ordered In0.5Al0.5N in P3m1 / DFT-PBEsol / electron effective mass: 0.13 electron masses
TiWTaC3 in P3m1, -0.5% biaxial strain in the (0001) plane / DFT-PBEsol / density of states within about 0.2 eV of the Fermi level: 0.343 states/eV per atom / energy relative to the unstrained cell: 0.977 meV/atom / mean in-plane stress, positive in tension: -2.932 GPa
Fe2Ni in Cmme / DFT-r2SCAN (remark: doubtful: it includes the strain energy of another functional's geometry) / formation energy: 0.01 eV per atom
titanium(IV) sulfide (TiS2), two-dimensional (2D) nanosheet, on the lattice of SnS2 / DFT-PBE / calculated smallest direct gap: 0.659 eV